- neutral Be atom interacting with a neutral Fe atom in vacuum, in the lowest electronic state located: scalar-relativistic r²SCAN gap from the lowest to the next electron configuration found with the atoms 1.4 Å apart 0.46 eV, gap from the lowest to the next electron configuration found with the atoms 1.5 Å apart 0.39 eV, gap from the lowest to the next electron configuration found with the atoms 1.6 Å apart 0.06 eV, gap from the lowest to the next electron configuration found with the atoms 1.8 Å apart 0.43 eV, gap from the lowest to the next electron configuration found with the atoms 2 Å apart 0.27 eV
- neutral Co atom interacting with a neutral Sr atom in vacuum, in the lowest electronic state located: scalar-relativistic r²SCAN gap from the lowest to the next electron configuration found with the atoms 2.2 Å apart 0.46 eV
- neutral Sc atom interacting with a neutral Pt atom in vacuum, in the lowest electronic state located: scalar-relativistic r²SCAN gap from the lowest to the next electron configuration found with the atoms 0.3 Å apart 0.71 eV, gap from the lowest to the next electron configuration found with the atoms 0.35 Å apart 0.02 eV, gap from the lowest to the next electron configuration found with the atoms 0.5 Å apart 0.21 eV, gap from the lowest to the next electron configuration found with the atoms 0.6 Å apart 0.13 eV, gap from the lowest to the next electron configuration found with the atoms 1 Å apart 1 eV, gap from the lowest to the next electron configuration found with the atoms 1.1 Å apart 0.81 eV
- neutral Sb atom interacting with a neutral I atom in vacuum, in the lowest electronic state located: scalar-relativistic r²SCAN gap from the lowest to the next electron configuration found with the atoms 0.9 Å apart 0.30 eV, gap from the lowest to the next electron configuration found with the atoms 1 Å apart 0.95 eV, gap from the lowest to the next electron configuration found with the atoms 1.1 Å apart 0.98 eV